First-principles data

Within r2SCAN meta-GGA, RhLuSr3O6 (space group R-3c) is found to have a quadrupole coupling size (O) of 4.79 MHz and a highest NQR line (O) of 1.43 MHz.
Within r2SCAN meta-GGA, NbHfInO6 (space group P-31c) is found to have a quadrupole coupling size (Hf) of 1378 MHz, a highest NQR line (Hf) of 295 MHz, a field gradient Vzz (Nb) of 4.90 ×10²¹ V/m², a field gradient's asymmetry (Nb) of 0.00, a quadrupole coupling size (Nb) of 37.9 MHz and a highest NQR line (Nb) of 6.31 MHz.
NiPt2Ge (space group I4/mcm) was studied in r2SCAN meta-GGA, where its quadrupole coupling size (Ge) equals 14.7 MHz and its highest NQR line (Ge) equals 2.45 MHz.
SrTiF5 (space group C2/c) was studied in r2SCAN+U, where its quadrupole coupling size (Ti) equals 22.8 MHz and its highest NQR line (Ti) equals 4.86 MHz.
Cs2CaCu2Cl6 (space group C2/m) was studied in r2SCAN+rVV10, where its quadrupole coupling size (Ca) equals 0.479 MHz, its highest NQR line (Ca) equals 0.097 MHz, its field gradient Vzz (Cu) equals 12.3 ×10²¹ V/m², its field gradient's asymmetry (Cu) equals 0.01, its quadrupole coupling size (Cu) equals 65.2 MHz and its highest NQR line (Cu) equals 32.6 MHz.
(NH4)2Co(H2P2O7)2·2H2O (space group P-1) was studied in r2SCAN+U+rVV10, where its quadrupole coupling size (Co) equals 102 MHz and its highest NQR line (Co) equals 21.2 MHz.
Within r2SCAN meta-GGA, NiCo2YB (space group P4/mmm) is found to have a quadrupole coupling size (B) of 0.115 MHz and a highest NQR line (B) of 0.066 MHz.
pyrochlore Hf2Gd2O7 was studied in r2SCAN meta-GGA, where its quadrupole coupling size (Hf) equals 2869 MHz and its highest NQR line (Hf) equals 615 MHz.
GaZn2Ba3 (space group C2/c) was studied in r2SCAN meta-GGA, where its quadrupole coupling size (Ga) equals 24.2 MHz and its highest NQR line (Ga) equals 13.4 MHz.
Within r2SCAN meta-GGA, Zr3GeN2 (space group P63/mmc) is found to have a quadrupole coupling size (N) of 0.115 MHz and a highest NQR line (N) of 0.086 MHz.
RuNi3Ca2Si4 (space group P-4m2) was studied in r2SCAN meta-GGA, where its quadrupole coupling size (Ru) equals 31.1 MHz and its highest NQR line (Ru) equals 9.32 MHz.
Li4Al3Si3O12Cl (space group P-43n) was studied in r2SCAN meta-GGA, where its quadrupole coupling size (O) equals 3.29 MHz, its highest NQR line (O) equals 0.913 MHz and its field gradient Vzz (Cl) equals 0.00 ×10²¹ V/m².
GaY2As (space group Cmcm) was studied in r2SCAN meta-GGA, where its quadrupole coupling size (As) equals 23.2 MHz and its highest NQR line (As) equals 11.8 MHz.
Pt2CrAl (space group P4/mmm) was studied in r2SCAN meta-GGA, where its quadrupole coupling size (Al) equals 0.431 MHz and its highest NQR line (Al) equals 0.129 MHz.
Within r2SCAN meta-GGA, VTa2Ti2B6 (space group Cmmm) is found to have a quadrupole coupling size (Ta) of 607 MHz, a highest NQR line (Ta) of 127 MHz, a field gradient Vzz (V) of -4.60 ×10²¹ V/m², a field gradient's asymmetry (V) of 0.81, a quadrupole coupling size (V) of 5.78 MHz and a highest NQR line (V) of 1.15 MHz.
Within r2SCAN meta-GGA, CuGePSe (space group R3m) is found to have a quadrupole coupling size (Ge) of 5.04 MHz, a highest NQR line (Ge) of 0.840 MHz, a field gradient Vzz (P) of -7.86 ×10²¹ V/m², a field gradient's asymmetry (P) of 0.00, a field gradient Vzz (Se) of 33.5 ×10²¹ V/m² and a field gradient's asymmetry (Se) of 0.00.